| Compound | Case | Functional | Remark | ΔE_B(Ga 1s, initial state) with respect to the pristine-film Ga average [eV] | Initial-state ΔBE(Ga 1s) vs. the same atom without the defect [eV] |
|---|---|---|---|---|---|
| non-crystalline In-Ga oxide of metal composition In:Ga = 1:5 | Ga atom (bonded to 4 O; 2.89 Å from the defect) at interstitial H (charge -1; as a hydroxyl; nearest metals Ga at 2.5 Å, Ga at 2.5 Å, Ga at 2.6 Å, Ga at 2.6 Å and Ga at 2.9 Å) | r2SCAN | not checked against measurements; a learned potential made the glass; metals trap two of the electrons, and in HSE06 such forms are almost never as stable as charge +1; includes a lasting rearrangement of the glass; without the cell's charged background, about 0.2 eV higher per unit of positive charge; with the core hole its sign may differ | 0.15 | 0.12 |